Relaxed structures from a DFT study of these cases:
- a 2-atom Re cluster on bare TiC(100)
- a single Re adatom on bare TiC(100)
- a 3-atom Re cluster on bare TiC(100)
- a 4-atom Re cluster on bare TiC(100)
- a 5-atom Re cluster on bare TiC(100)
- a 6-atom Re cluster on bare TiC(100)

They can include metastable forms and reference structures, such as a clean host or a free molecule. Learned potentials proposed many of the starting structures, and made any amorphous part.

A slab (C52ReTi52), relaxed in r2SCAN+rVV10 with the first 52 atoms held:
105
Lattice="11.0156 0 0 0 11.0156 0 0 0 25" pbc="T T F"
C 0 0 2
Ti 2.118 0.424 2
C 4.237 0.847 2
Ti 6.355 1.271 2
C 8.474 1.695 2
Ti 10.592 2.118 2
C 1.695 2.542 2
Ti 3.813 2.966 2
C 5.932 3.389 2
Ti 8.05 3.813 2
C 10.168 4.237 2
Ti 1.271 4.66 2
C 3.389 5.084 2
Ti 5.508 5.508 2
C 7.626 5.932 2
Ti 9.745 6.355 2
C 0.847 6.779 2
Ti 2.966 7.202 2
C 5.084 7.626 2
Ti 7.202 8.05 2
C 9.321 8.474 2
Ti 0.424 8.897 2
C 2.542 9.321 2
Ti 4.66 9.745 2
C 6.779 10.168 2
Ti 8.897 10.592 2
Ti 0 0 4.16
C 2.118 0.424 4.16
Ti 4.237 0.847 4.16
C 6.355 1.271 4.16
Ti 8.474 1.695 4.16
C 10.592 2.118 4.16
Ti 1.695 2.542 4.16
C 3.813 2.966 4.16
Ti 5.932 3.389 4.16
C 8.05 3.813 4.16
Ti 10.168 4.237 4.16
C 1.271 4.66 4.16
Ti 3.389 5.084 4.16
C 5.508 5.508 4.16
Ti 7.626 5.932 4.16
C 9.745 6.355 4.16
Ti 0.847 6.779 4.16
C 2.966 7.202 4.16
Ti 5.084 7.626 4.16
C 7.202 8.05 4.16
Ti 9.321 8.474 4.16
C 0.424 8.897 4.16
Ti 2.542 9.321 4.16
C 4.66 9.745 4.16
Ti 6.779 10.168 4.16
C 8.897 10.592 4.16
Ti 2.125 0.431 6.275
C 4.229 0.851 6.331
Ti 6.378 1.27 6.281
C 8.474 1.695 6.313
Ti 10.57 2.12 6.281
C 1.703 2.538 6.331
Ti 3.806 2.958 6.276
Ti 8.044 3.82 6.284
C 10.151 4.246 6.31
Ti 1.261 4.688 6.283
Ti 5.499 5.495 6.309
C 7.621 5.93 6.316
Ti 9.738 6.365 6.284
C 0.846 6.786 6.32
Ti 2.966 7.202 6.29
C 5.085 7.619 6.32
Ti 7.209 8.04 6.284
C 9.326 8.475 6.316
Ti 0.432 8.91 6.31
Ti 4.671 9.717 6.283
C 6.796 10.159 6.31
Ti 8.903 10.585 6.284
C 0.014 0.008 6.352
C 5.918 3.382 6.352
C 3.385 5.077 6.356
C 2.547 9.328 6.356
Ti 10.956 -0.001 8.435
Ti 4.442 0.703 8.378
Ti 8.473 1.695 8.39
Ti 1.489 2.687 8.378
Ti 5.99 3.39 8.434
Ti 10.109 4.279 8.38
Ti 3.366 5.147 8.439
Ti 7.622 5.942 8.391
Ti 0.82 6.792 8.393
Ti 5.112 7.613 8.393
Ti 9.325 8.463 8.391
Ti 2.565 9.258 8.439
Ti 6.838 10.127 8.381
C 6.415 1.23 8.497
C 10.533 2.159 8.497
C 8.015 3.815 8.503
C 1.208 4.713 8.493
C 5.494 5.491 8.514
C 9.729 6.373 8.5
C 2.966 7.203 8.519
C 7.218 8.032 8.5
C 0.437 8.914 8.514
C 4.724 9.692 8.493
C 8.932 10.59 8.503
C 2.154 0.464 8.859
C 3.779 2.926 8.855
Re 2.967 1.696 10.042

A slab (C52ReTi52), relaxed in RPBE with the first 52 atoms held:
105
Lattice="11.0156 0 0 0 11.0156 0 0 0 25" pbc="T T F"
C 0 0 2
Ti 2.118 0.424 2
C 4.237 0.847 2
Ti 6.355 1.271 2
C 8.474 1.695 2
Ti 10.592 2.118 2
C 1.695 2.542 2
Ti 3.813 2.966 2
C 5.932 3.389 2
Ti 8.05 3.813 2
C 10.168 4.237 2
Ti 1.271 4.66 2
C 3.389 5.084 2
Ti 5.508 5.508 2
C 7.626 5.932 2
Ti 9.745 6.355 2
C 0.847 6.779 2
Ti 2.966 7.202 2
C 5.084 7.626 2
Ti 7.202 8.05 2
C 9.321 8.474 2
Ti 0.424 8.897 2
C 2.542 9.321 2
Ti 4.66 9.745 2
C 6.779 10.168 2
Ti 8.897 10.592 2
Ti 0 0 4.16
C 2.118 0.424 4.16
Ti 4.237 0.847 4.16
C 6.355 1.271 4.16
Ti 8.474 1.695 4.16
C 10.592 2.118 4.16
Ti 1.695 2.542 4.16
C 3.813 2.966 4.16
Ti 5.932 3.389 4.16
C 8.05 3.813 4.16
Ti 10.168 4.237 4.16
C 1.271 4.66 4.16
Ti 3.389 5.084 4.16
C 5.508 5.508 4.16
Ti 7.626 5.932 4.16
C 9.745 6.355 4.16
Ti 0.847 6.779 4.16
C 2.966 7.202 4.16
Ti 5.084 7.626 4.16
C 7.202 8.05 4.16
Ti 9.321 8.474 4.16
C 0.424 8.897 4.16
Ti 2.542 9.321 4.16
C 4.66 9.745 4.16
Ti 6.779 10.168 4.16
C 8.897 10.592 4.16
Ti 2.125 0.431 6.29
Ti 6.373 1.27 6.31
C 8.474 1.695 6.342
Ti 10.574 2.119 6.31
Ti 3.806 2.959 6.291
Ti 8.044 3.819 6.312
C 10.153 4.245 6.338
Ti 1.263 4.684 6.312
Ti 5.499 5.495 6.338
C 7.621 5.93 6.343
Ti 9.739 6.364 6.311
C 0.846 6.785 6.348
Ti 2.966 7.202 6.319
C 5.085 7.62 6.348
Ti 7.208 8.041 6.311
C 9.326 8.475 6.343
Ti 0.432 8.91 6.338
Ti 4.668 9.721 6.312
C 6.794 10.16 6.338
Ti 8.903 10.586 6.312
C 0.015 0.008 6.381
C 4.228 0.852 6.362
C 1.704 2.538 6.362
C 5.917 3.381 6.381
C 3.385 5.076 6.384
C 2.546 9.329 6.384
Ti 4.423 0.715 8.442
Ti 8.473 1.695 8.443
Ti 1.508 2.675 8.442
Ti 10.115 4.275 8.432
Ti 7.623 5.941 8.445
Ti 0.821 6.792 8.446
Ti 5.11 7.613 8.446
Ti 9.324 8.464 8.445
Ti 6.832 10.13 8.432
Ti 10.959 -0.001 8.492
Ti 5.987 3.39 8.492
Ti 3.368 5.145 8.497
Ti 2.563 9.261 8.497
C 6.408 1.233 8.565
C 10.539 2.156 8.565
C 8.016 3.814 8.577
C 1.212 4.707 8.561
C 5.497 5.494 8.582
C 9.731 6.373 8.572
C 2.966 7.203 8.595
C 7.216 8.032 8.572
C 0.435 8.912 8.582
C 4.72 9.698 8.561
C 8.931 10.591 8.577
C 2.15 0.456 8.995
C 3.782 2.933 8.994
Re 2.966 1.695 10.186

A slab (C52ReTi52), relaxed in PBEsol with the first 52 atoms held:
105
Lattice="11.0156 0 0 0 11.0156 0 0 0 25" pbc="T T F"
C 0 0 2
Ti 2.118 0.424 2
C 4.237 0.847 2
Ti 6.355 1.271 2
C 8.474 1.695 2
Ti 10.592 2.118 2
C 1.695 2.542 2
Ti 3.813 2.966 2
C 5.932 3.389 2
Ti 8.05 3.813 2
C 10.168 4.237 2
Ti 1.271 4.66 2
C 3.389 5.084 2
Ti 5.508 5.508 2
C 7.626 5.932 2
Ti 9.745 6.355 2
C 0.847 6.779 2
Ti 2.966 7.202 2
C 5.084 7.626 2
Ti 7.202 8.05 2
C 9.321 8.474 2
Ti 0.424 8.897 2
C 2.542 9.321 2
Ti 4.66 9.745 2
C 6.779 10.168 2
Ti 8.897 10.592 2
Ti 0 0 4.16
C 2.118 0.424 4.16
Ti 4.237 0.847 4.16
C 6.355 1.271 4.16
Ti 8.474 1.695 4.16
C 10.592 2.118 4.16
Ti 1.695 2.542 4.16
C 3.813 2.966 4.16
Ti 5.932 3.389 4.16
C 8.05 3.813 4.16
Ti 10.168 4.237 4.16
C 1.271 4.66 4.16
Ti 3.389 5.084 4.16
C 5.508 5.508 4.16
Ti 7.626 5.932 4.16
C 9.745 6.355 4.16
Ti 0.847 6.779 4.16
C 2.966 7.202 4.16
Ti 5.084 7.626 4.16
C 7.202 8.05 4.16
Ti 9.321 8.474 4.16
C 0.424 8.897 4.16
Ti 2.542 9.321 4.16
C 4.66 9.745 4.16
Ti 6.779 10.168 4.16
C 8.897 10.592 4.16
C 0.011 0.009 6.323
Ti 2.126 0.432 6.274
C 4.232 0.847 6.299
Ti 6.379 1.268 6.26
C 8.474 1.695 6.288
Ti 10.568 2.121 6.26
C 1.699 2.542 6.299
Ti 3.805 2.957 6.274
C 5.92 3.38 6.323
Ti 8.045 3.819 6.265
C 10.152 4.247 6.285
Ti 1.259 4.69 6.262
C 3.384 5.078 6.326
Ti 5.5 5.494 6.287
C 7.621 5.93 6.29
Ti 9.738 6.366 6.265
C 0.845 6.788 6.293
Ti 2.966 7.202 6.269
C 5.087 7.617 6.293
Ti 7.21 8.039 6.265
C 9.326 8.475 6.29
Ti 0.432 8.911 6.287
C 2.548 9.327 6.327
Ti 4.673 9.715 6.262
C 6.796 10.158 6.285
Ti 8.902 10.586 6.265
Ti 4.444 0.7 8.333
Ti 8.474 1.695 8.348
Ti 1.488 2.69 8.333
Ti 10.111 4.28 8.338
Ti 7.622 5.939 8.349
Ti 9.325 8.466 8.349
Ti 6.837 10.125 8.338
Ti 10.958 0.004 8.386
Ti 5.989 3.385 8.386
Ti 3.363 5.144 8.389
Ti 0.822 6.797 8.35
Ti 5.11 7.608 8.35
Ti 2.568 9.261 8.389
C 6.42 1.231 8.459
C 10.527 2.159 8.459
C 8.017 3.815 8.464
C 1.206 4.72 8.456
C 5.494 5.489 8.477
C 9.729 6.375 8.461
C 2.966 7.202 8.476
C 7.218 8.03 8.461
C 0.437 8.916 8.477
C 4.726 9.684 8.456
C 8.931 10.59 8.464
C 2.16 0.473 8.766
C 3.773 2.917 8.763
Re 2.966 1.696 9.974

A slab (C52Re2Ti52, net moment 0.9 μB), relaxed in r2SCAN+rVV10 with the first 52 atoms held:
106
Lattice="11.0156 0 0 0 11.0156 0 0 0 25" pbc="T T F"
C 0 0 2
Ti 2.118 0.424 2
C 4.237 0.847 2
Ti 6.355 1.271 2
C 8.474 1.695 2
Ti 10.592 2.118 2
C 1.695 2.542 2
Ti 3.813 2.966 2
C 5.932 3.389 2
Ti 8.05 3.813 2
C 10.168 4.237 2
Ti 1.271 4.66 2
C 3.389 5.084 2
Ti 5.508 5.508 2
C 7.626 5.932 2
Ti 9.745 6.355 2
C 0.847 6.779 2
Ti 2.966 7.202 2
C 5.084 7.626 2
Ti 7.202 8.05 2
C 9.321 8.474 2
Ti 0.424 8.897 2
C 2.542 9.321 2
Ti 4.66 9.745 2
C 6.779 10.168 2
Ti 8.897 10.592 2
Ti 0 0 4.16
C 2.118 0.424 4.16
Ti 4.237 0.847 4.16
C 6.355 1.271 4.16
Ti 8.474 1.695 4.16
C 10.592 2.118 4.16
Ti 1.695 2.542 4.16
C 3.813 2.966 4.16
Ti 5.932 3.389 4.16
C 8.05 3.813 4.16
Ti 10.168 4.237 4.16
C 1.271 4.66 4.16
Ti 3.389 5.084 4.16
C 5.508 5.508 4.16
Ti 7.626 5.932 4.16
C 9.745 6.355 4.16
Ti 0.847 6.779 4.16
C 2.966 7.202 4.16
Ti 5.084 7.626 4.16
C 7.202 8.05 4.16
Ti 9.321 8.474 4.16
C 0.424 8.897 4.16
Ti 2.542 9.321 4.16
C 4.66 9.745 4.16
Ti 6.779 10.168 4.16
C 8.897 10.592 4.16
Ti 3.814 2.963 6.245
Ti 1.264 4.654 6.248
C 3.389 5.084 6.212
Ti 5.515 5.514 6.248
Ti 2.965 7.205 6.245
Ti 2.116 0.407 6.283
C 4.231 0.862 6.346
Ti 6.349 1.282 6.303
C 8.472 1.699 6.321
Ti 10.57 2.11 6.284
C 1.699 2.544 6.336
Ti 8.04 3.822 6.309
Ti 9.754 6.347 6.309
C 5.08 7.624 6.336
Ti 7.224 8.059 6.284
C 9.322 8.47 6.321
Ti 0.43 8.887 6.304
C 2.548 9.306 6.346
Ti 4.662 9.761 6.283
C 6.783 10.184 6.316
Ti 8.897 10.592 6.282
C 11.012 11 6.316
C 5.919 3.406 6.385
C 10.175 4.235 6.356
C 7.619 5.933 6.356
C 0.86 6.762 6.385
Ti 3.389 5.084 8.226
Ti 4.23 0.815 8.43
Ti 8.479 1.677 8.394
Ti 1.587 2.381 8.381
Ti 10.125 4.195 8.439
Ti 7.669 5.973 8.439
Ti 5.191 7.787 8.381
Ti 9.316 8.491 8.394
Ti 2.549 9.354 8.43
Ti 6.809 10.211 8.382
Ti 10.986 10.973 8.382
C 2.103 0.371 8.502
C 6.353 1.304 8.517
C 10.565 2.08 8.491
Ti 6.003 3.349 8.489
C 8.047 3.809 8.538
C 9.748 6.359 8.538
Ti 0.775 6.82 8.489
C 7.229 8.088 8.491
C 0.426 8.864 8.517
C 4.676 9.797 8.502
C 8.897 10.592 8.501
C 3.712 2.936 8.933
C 1.277 4.551 8.93
C 5.502 5.617 8.929
C 3.067 7.232 8.933
Re 2.709 4.068 10.186
Re 4.07 6.101 10.186

A slab (C52Re2Ti52, net moment 1.5 μB), relaxed in r2SCAN+rVV10 with the first 52 atoms held:
106
Lattice="11.0156 0 0 0 11.0156 0 0 0 25" pbc="T T F"
C 0 0 2
Ti 2.118 0.424 2
C 4.237 0.847 2
Ti 6.355 1.271 2
C 8.474 1.695 2
Ti 10.592 2.118 2
C 1.695 2.542 2
Ti 3.813 2.966 2
C 5.932 3.389 2
Ti 8.05 3.813 2
C 10.168 4.237 2
Ti 1.271 4.66 2
C 3.389 5.084 2
Ti 5.508 5.508 2
C 7.626 5.932 2
Ti 9.745 6.355 2
C 0.847 6.779 2
Ti 2.966 7.202 2
C 5.084 7.626 2
Ti 7.202 8.05 2
C 9.321 8.474 2
Ti 0.424 8.897 2
C 2.542 9.321 2
Ti 4.66 9.745 2
C 6.779 10.168 2
Ti 8.897 10.592 2
Ti 0 0 4.16
C 2.118 0.424 4.16
Ti 4.237 0.847 4.16
C 6.355 1.271 4.16
Ti 8.474 1.695 4.16
C 10.592 2.118 4.16
Ti 1.695 2.542 4.16
C 3.813 2.966 4.16
Ti 5.932 3.389 4.16
C 8.05 3.813 4.16
Ti 10.168 4.237 4.16
C 1.271 4.66 4.16
Ti 3.389 5.084 4.16
C 5.508 5.508 4.16
Ti 7.626 5.932 4.16
C 9.745 6.355 4.16
Ti 0.847 6.779 4.16
C 2.966 7.202 4.16
Ti 5.084 7.626 4.16
C 7.202 8.05 4.16
Ti 9.321 8.474 4.16
C 0.424 8.897 4.16
Ti 2.542 9.321 4.16
C 4.66 9.745 4.16
Ti 6.779 10.168 4.16
C 8.897 10.592 4.16
C 11.013 -0.001 6.334
Ti 2.121 0.427 6.283
C 4.228 0.852 6.313
Ti 6.349 1.275 6.291
C 8.473 1.695 6.336
Ti 10.592 2.119 6.296
C 1.694 2.543 6.314
Ti 3.81 2.968 6.285
C 5.928 3.393 6.316
Ti 8.05 3.813 6.282
C 10.172 4.234 6.316
Ti 1.274 4.658 6.285
C 3.39 5.083 6.314
Ti 5.507 5.508 6.295
C 7.627 5.931 6.336
Ti 9.751 6.351 6.291
C 0.856 6.775 6.313
Ti 2.963 7.199 6.283
C 5.087 7.627 6.334
Ti 7.21 8.06 6.309
C 9.329 8.467 6.327
Ti 0.429 8.895 6.291
C 2.542 9.321 6.314
Ti 4.655 9.747 6.291
C 6.77 10.175 6.327
Ti 8.89 10.582 6.308
Ti 0.071 0.019 8.402
Ti 4.205 0.871 8.388
Ti 8.461 1.766 8.404
Ti 1.697 2.554 8.391
Ti 5.909 3.391 8.391
Ti 10.191 4.236 8.391
Ti 3.387 5.072 8.391
Ti 7.638 5.86 8.404
Ti 0.879 6.755 8.388
Ti 5.013 7.607 8.402
Ti 9.432 8.397 8.433
Ti 2.542 9.321 8.389
Ti 6.668 10.245 8.433
C 2.11 0.428 8.498
C 6.322 1.298 8.497
C 10.597 2.125 8.51
C 3.804 2.972 8.497
C 8.05 3.813 8.499
C 1.28 4.654 8.497
C 5.503 5.501 8.51
C 9.778 6.329 8.496
C 2.974 7.198 8.498
C 7.194 8.033 8.549
C 0.456 8.877 8.496
C 4.628 9.765 8.496
C 8.906 10.609 8.55
Re 7.418 8.377 10.378
Re 8.681 10.262 10.379

A slab (C52Re2Ti52, net moment 0.9 μB), relaxed in RPBE with the first 52 atoms held:
106
Lattice="11.0156 0 0 0 11.0156 0 0 0 25" pbc="T T F"
C 0 0 2
Ti 2.118 0.424 2
C 4.237 0.847 2
Ti 6.355 1.271 2
C 8.474 1.695 2
Ti 10.592 2.118 2
C 1.695 2.542 2
Ti 3.813 2.966 2
C 5.932 3.389 2
Ti 8.05 3.813 2
C 10.168 4.237 2
Ti 1.271 4.66 2
C 3.389 5.084 2
Ti 5.508 5.508 2
C 7.626 5.932 2
Ti 9.745 6.355 2
C 0.847 6.779 2
Ti 2.966 7.202 2
C 5.084 7.626 2
Ti 7.202 8.05 2
C 9.321 8.474 2
Ti 0.424 8.897 2
C 2.542 9.321 2
Ti 4.66 9.745 2
C 6.779 10.168 2
Ti 8.897 10.592 2
Ti 0 0 4.16
C 2.118 0.424 4.16
Ti 4.237 0.847 4.16
C 6.355 1.271 4.16
Ti 8.474 1.695 4.16
C 10.592 2.118 4.16
Ti 1.695 2.542 4.16
C 3.813 2.966 4.16
Ti 5.932 3.389 4.16
C 8.05 3.813 4.16
Ti 10.168 4.237 4.16
C 1.271 4.66 4.16
Ti 3.389 5.084 4.16
C 5.508 5.508 4.16
Ti 7.626 5.932 4.16
C 9.745 6.355 4.16
Ti 0.847 6.779 4.16
C 2.966 7.202 4.16
Ti 5.084 7.626 4.16
C 7.202 8.05 4.16
Ti 9.321 8.474 4.16
C 0.424 8.897 4.16
Ti 2.542 9.321 4.16
C 4.66 9.745 4.16
Ti 6.779 10.168 4.16
C 8.897 10.592 4.16
Ti 2.118 0.408 6.312
Ti 6.348 1.282 6.332
C 8.472 1.699 6.348
Ti 10.573 2.112 6.313
Ti 3.814 2.967 6.263
Ti 8.04 3.822 6.339
Ti 1.268 4.655 6.267
C 3.389 5.084 6.252
Ti 5.511 5.513 6.267
Ti 9.754 6.346 6.339
Ti 2.965 7.202 6.263
Ti 7.222 8.057 6.313
C 9.323 8.469 6.348
Ti 0.431 8.886 6.332
Ti 4.661 9.76 6.312
C 6.782 10.183 6.342
Ti 8.897 10.592 6.31
C 11.012 11.001 6.342
C 4.231 0.863 6.373
C 1.7 2.546 6.366
C 5.918 3.407 6.415
C 10.176 4.236 6.384
C 7.619 5.933 6.384
C 0.861 6.762 6.415
C 5.078 7.622 6.366
C 2.548 9.306 6.373
Ti 3.389 5.084 8.302
Ti 8.477 1.678 8.446
Ti 1.593 2.389 8.436
Ti 5.186 7.779 8.436
Ti 9.317 8.49 8.447
Ti 6.807 10.209 8.434
Ti 10.988 10.975 8.434
Ti 4.229 0.819 8.485
Ti 6.001 3.351 8.549
Ti 10.128 4.198 8.494
Ti 7.666 5.971 8.494
Ti 0.778 6.817 8.549
Ti 2.549 9.35 8.485
C 2.103 0.374 8.571
C 6.354 1.302 8.586
C 10.568 2.082 8.558
C 8.048 3.808 8.61
C 9.746 6.36 8.61
C 7.227 8.087 8.558
C 0.425 8.867 8.586
C 4.676 9.795 8.571
C 8.897 10.592 8.571
C 1.271 4.552 9.046
C 5.508 5.617 9.046
C 3.715 2.929 9.052
C 3.064 7.239 9.053
Re 2.706 4.064 10.311
Re 4.072 6.103 10.311

A slab (C52Re2Ti52, net moment 0.8 μB), relaxed in PBEsol with the first 52 atoms held:
106
Lattice="11.0156 0 0 0 11.0156 0 0 0 25" pbc="T T F"
C 0 0 2
Ti 2.118 0.424 2
C 4.237 0.847 2
Ti 6.355 1.271 2
C 8.474 1.695 2
Ti 10.592 2.118 2
C 1.695 2.542 2
Ti 3.813 2.966 2
C 5.932 3.389 2
Ti 8.05 3.813 2
C 10.168 4.237 2
Ti 1.271 4.66 2
C 3.389 5.084 2
Ti 5.508 5.508 2
C 7.626 5.932 2
Ti 9.745 6.355 2
C 0.847 6.779 2
Ti 2.966 7.202 2
C 5.084 7.626 2
Ti 7.202 8.05 2
C 9.321 8.474 2
Ti 0.424 8.897 2
C 2.542 9.321 2
Ti 4.66 9.745 2
C 6.779 10.168 2
Ti 8.897 10.592 2
Ti 0 0 4.16
C 2.118 0.424 4.16
Ti 4.237 0.847 4.16
C 6.355 1.271 4.16
Ti 8.474 1.695 4.16
C 10.592 2.118 4.16
Ti 1.695 2.542 4.16
C 3.813 2.966 4.16
Ti 5.932 3.389 4.16
C 8.05 3.813 4.16
Ti 10.168 4.237 4.16
C 1.271 4.66 4.16
Ti 3.389 5.084 4.16
C 5.508 5.508 4.16
Ti 7.626 5.932 4.16
C 9.745 6.355 4.16
Ti 0.847 6.779 4.16
C 2.966 7.202 4.16
Ti 5.084 7.626 4.16
C 7.202 8.05 4.16
Ti 9.321 8.474 4.16
C 0.424 8.897 4.16
Ti 2.542 9.321 4.16
C 4.66 9.745 4.16
Ti 6.779 10.168 4.16
C 8.897 10.592 4.16
Ti 3.813 2.962 6.237
Ti 1.263 4.653 6.241
C 3.389 5.084 6.177
Ti 5.516 5.515 6.241
Ti 2.966 7.206 6.237
Ti 2.116 0.407 6.264
C 4.23 0.86 6.318
Ti 6.348 1.28 6.284
C 8.47 1.698 6.294
Ti 10.569 2.109 6.265
C 1.696 2.541 6.306
Ti 8.04 3.821 6.288
C 10.173 4.234 6.326
C 7.621 5.934 6.326
Ti 9.754 6.347 6.288
C 5.082 7.627 6.306
Ti 7.225 8.059 6.265
C 9.324 8.47 6.294
Ti 0.431 8.888 6.284
C 2.549 9.308 6.318
Ti 4.662 9.761 6.265
C 6.783 10.183 6.29
Ti 8.897 10.592 6.266
C 11.011 11 6.29
C 5.92 3.405 6.353
C 0.859 6.764 6.353
Ti 3.389 5.084 8.172
Ti 1.589 2.385 8.339
Ti 5.19 7.783 8.339
Ti 6.807 10.209 8.341
Ti 10.987 10.975 8.341
Ti 4.228 0.818 8.386
Ti 8.473 1.68 8.352
Ti 5.995 3.354 8.44
Ti 10.126 4.197 8.393
Ti 7.668 5.972 8.393
Ti 0.783 6.814 8.44
Ti 9.321 8.488 8.352
Ti 2.551 9.35 8.386
C 2.102 0.371 8.463
C 6.353 1.302 8.478
C 10.563 2.08 8.453
C 8.047 3.809 8.497
C 9.747 6.36 8.497
C 7.231 8.088 8.453
C 0.426 8.866 8.478
C 4.676 9.797 8.463
C 8.897 10.592 8.461
C 3.712 2.94 8.87
C 1.282 4.555 8.86
C 5.497 5.613 8.861
C 3.067 7.228 8.869
Re 2.708 4.069 10.132
Re 4.07 6.099 10.132

A slab (C52Re3Ti52, net moment 1.1 μB), relaxed in r2SCAN+rVV10 with the first 52 atoms held:
107
Lattice="11.0156 0 0 0 11.0156 0 0 0 25" pbc="T T F"
C 0 0 2
Ti 2.118 0.424 2
C 4.237 0.847 2
Ti 6.355 1.271 2
C 8.474 1.695 2
Ti 10.592 2.118 2
C 1.695 2.542 2
Ti 3.813 2.966 2
C 5.932 3.389 2
Ti 8.05 3.813 2
C 10.168 4.237 2
Ti 1.271 4.66 2
C 3.389 5.084 2
Ti 5.508 5.508 2
C 7.626 5.932 2
Ti 9.745 6.355 2
C 0.847 6.779 2
Ti 2.966 7.202 2
C 5.084 7.626 2
Ti 7.202 8.05 2
C 9.321 8.474 2
Ti 0.424 8.897 2
C 2.542 9.321 2
Ti 4.66 9.745 2
C 6.779 10.168 2
Ti 8.897 10.592 2
Ti 0 0 4.16
C 2.118 0.424 4.16
Ti 4.237 0.847 4.16
C 6.355 1.271 4.16
Ti 8.474 1.695 4.16
C 10.592 2.118 4.16
Ti 1.695 2.542 4.16
C 3.813 2.966 4.16
Ti 5.932 3.389 4.16
C 8.05 3.813 4.16
Ti 10.168 4.237 4.16
C 1.271 4.66 4.16
Ti 3.389 5.084 4.16
C 5.508 5.508 4.16
Ti 7.626 5.932 4.16
C 9.745 6.355 4.16
Ti 0.847 6.779 4.16
C 2.966 7.202 4.16
Ti 5.084 7.626 4.16
C 7.202 8.05 4.16
Ti 9.321 8.474 4.16
C 0.424 8.897 4.16
Ti 2.542 9.321 4.16
C 4.66 9.745 4.16
Ti 6.779 10.168 4.16
C 8.897 10.592 4.16
Ti 2.125 0.417 6.281
C 4.239 0.845 6.314
Ti 6.353 1.272 6.293
C 8.471 1.691 6.331
Ti 10.595 2.111 6.285
C 1.702 2.541 6.333
Ti 3.809 2.966 6.293
C 5.937 3.387 6.341
Ti 8.047 3.819 6.299
C 10.171 4.226 6.303
Ti 1.27 4.667 6.297
C 3.384 5.082 6.341
Ti 5.511 5.511 6.292
C 7.613 5.929 6.34
Ti 9.747 6.343 6.322
C 0.857 6.779 6.338
Ti 2.965 7.206 6.295
C 5.083 7.628 6.317
Ti 7.193 8.054 6.286
C 9.319 8.476 6.325
Ti 0.43 8.904 6.285
C 2.543 9.323 6.315
Ti 4.661 9.748 6.285
C 6.775 10.166 6.314
Ti 8.895 10.593 6.276
C 0.004 11.008 6.311
Ti 4.245 0.828 8.389
Ti 8.474 1.611 8.396
Ti 1.727 2.458 8.399
Ti 5.874 3.357 8.413
Ti 10.191 4.118 8.394
Ti 3.448 5.095 8.411
Ti 7.542 5.986 8.444
Ti 0.906 6.859 8.442
Ti 5.067 7.647 8.39
Ti 9.304 8.551 8.372
Ti 2.56 9.336 8.392
Ti 6.761 10.165 8.39
Ti 0.013 11.004 8.385
C 2.128 0.425 8.495
C 6.35 1.261 8.506
C 10.607 2.057 8.485
C 3.827 2.959 8.511
C 5.48 5.523 8.507
C 9.725 6.445 8.476
C 2.978 7.23 8.498
C 7.18 8.065 8.506
C 0.44 8.912 8.507
C 4.659 9.755 8.499
C 8.891 10.598 8.491
C 8.026 3.797 8.656
C 1.301 4.654 8.661
Re 8.632 4.12 10.442
Re 0.611 4.716 10.444
Re 9.793 6.103 10.371

A slab (C52Re3Ti52, net moment 0.1 μB), relaxed in r2SCAN+rVV10 with the first 52 atoms held:
107
Lattice="11.0156 0 0 0 11.0156 0 0 0 25" pbc="T T F"
C 0 0 2
Ti 2.118 0.424 2
C 4.237 0.847 2
Ti 6.355 1.271 2
C 8.474 1.695 2
Ti 10.592 2.118 2
C 1.695 2.542 2
Ti 3.813 2.966 2
C 5.932 3.389 2
Ti 8.05 3.813 2
C 10.168 4.237 2
Ti 1.271 4.66 2
C 3.389 5.084 2
Ti 5.508 5.508 2
C 7.626 5.932 2
Ti 9.745 6.355 2
C 0.847 6.779 2
Ti 2.966 7.202 2
C 5.084 7.626 2
Ti 7.202 8.05 2
C 9.321 8.474 2
Ti 0.424 8.897 2
C 2.542 9.321 2
Ti 4.66 9.745 2
C 6.779 10.168 2
Ti 8.897 10.592 2
Ti 0 0 4.16
C 2.118 0.424 4.16
Ti 4.237 0.847 4.16
C 6.355 1.271 4.16
Ti 8.474 1.695 4.16
C 10.592 2.118 4.16
Ti 1.695 2.542 4.16
C 3.813 2.966 4.16
Ti 5.932 3.389 4.16
C 8.05 3.813 4.16
Ti 10.168 4.237 4.16
C 1.271 4.66 4.16
Ti 3.389 5.084 4.16
C 5.508 5.508 4.16
Ti 7.626 5.932 4.16
C 9.745 6.355 4.16
Ti 0.847 6.779 4.16
C 2.966 7.202 4.16
Ti 5.084 7.626 4.16
C 7.202 8.05 4.16
Ti 9.321 8.474 4.16
C 0.424 8.897 4.16
Ti 2.542 9.321 4.16
C 4.66 9.745 4.16
Ti 6.779 10.168 4.16
C 8.897 10.592 4.16
C 3.389 5.084 6.23
Ti 2.116 0.405 6.281
C 4.231 0.86 6.342
Ti 6.35 1.281 6.302
C 8.47 1.698 6.318
Ti 10.568 2.109 6.282
C 1.692 2.536 6.317
Ti 3.808 2.96 6.272
Ti 8.042 3.821 6.309
Ti 1.262 4.65 6.275
Ti 5.517 5.518 6.275
Ti 9.752 6.348 6.309
Ti 2.971 7.208 6.272
C 5.087 7.632 6.317
Ti 7.226 8.059 6.282
C 9.325 8.47 6.318
Ti 0.429 8.887 6.302
C 2.548 9.308 6.342
Ti 4.663 9.764 6.281
C 6.784 10.185 6.311
Ti 8.897 10.592 6.282
C 11.01 10.998 6.311
C 5.92 3.405 6.374
C 10.171 4.234 6.351
C 7.623 5.935 6.351
C 0.859 6.763 6.374
Ti 3.39 5.083 8.245
Ti 4.232 0.821 8.431
Ti 8.475 1.679 8.395
Ti 1.587 2.382 8.36
Ti 10.131 4.2 8.438
Ti 7.663 5.968 8.438
Ti 5.193 7.785 8.36
Ti 9.32 8.489 8.395
Ti 2.547 9.348 8.431
Ti 6.808 10.209 8.38
Ti 10.987 10.975 8.38
C 2.098 0.36 8.49
C 6.355 1.295 8.512
C 10.557 2.075 8.483
Ti 5.988 3.357 8.47
C 8.058 3.814 8.526
C 9.737 6.354 8.526
Ti 0.79 6.811 8.469
C 7.238 8.093 8.483
C 0.424 8.873 8.512
C 4.681 9.807 8.491
C 8.898 10.592 8.495
C 3.758 2.964 8.799
C 1.284 4.591 8.798
C 5.495 5.577 8.797
C 3.021 7.204 8.799
Re 2.622 3.938 10.196
Re 4.15 6.234 10.196
Re 3.371 5.096 12.028
